DFT results

rhombohedral NaInSeS [R3m]
functional: a calculation of effective masses (r²SCAN on HSE06's structure, without spin-orbit coupling)
minimum eigenvalue of the hole effective-mass tensor: 1.13 m_0
hole effective mass in the heaviest direction: 19.89 m_0
energy separation between the highest and second-highest valence bands at the VBM k-point: 0.00 eV
smallest r²SCAN direct gap between the first and second conduction bands near the band edge: 2.59 eV
smallest separation ΔE_min to the next band for near-edge hole states: 0.00 eV
absolute CBM offset between spin channels: 0.00 eV

orthorhombic ordered SnSe₀.₅S₀.₅ [Pmc2₁]
functional: a calculation of effective masses (r²SCAN on HSE06+D3's structure, without spin-orbit coupling)
minimum eigenvalue of the hole effective-mass tensor: 0.18 m_0
hole effective mass in the heaviest direction: 1.20 m_0
energy separation between the highest and second-highest valence bands at the VBM k-point: 0.58 eV
smallest splitting between the lowest and next conduction bands near the conduction band minimum: 0.61 eV
smallest separation ΔE_min to the next band for near-edge hole states: 0.25 eV

Ba2ThPoO6 [P21/c]
functional: DFT (r2SCAN)
minimum eigenvalue of the hole effective-mass tensor: 0.63 m_0
hole effective mass in the heaviest direction: 0.76 m_0
valence-band DOS effective mass: 0.97 m_0
energy separation between the highest and second-highest valence bands at the VBM k-point: 0.02 eV
smallest separation ΔE_min to the next band for near-edge hole states: 0.00 eV
energy separation between the VBM and the opposite-spin valence band edge: 0.00 eV

SrMgSn2O6 [R3]
functional: a calculation of effective masses (r²SCAN on HSE06's structure, without spin-orbit coupling)
minimum eigenvalue of the hole effective-mass tensor: 3.70 m_0
hole effective mass in the heaviest direction: 9.06 m_0
energy separation between the highest and second-highest valence bands at the VBM k-point: 0.30 eV
smallest splitting between the lowest and next conduction bands near the conduction band minimum: 3.58 eV
smallest separation ΔE_min to the next band for near-edge hole states: 0.06 eV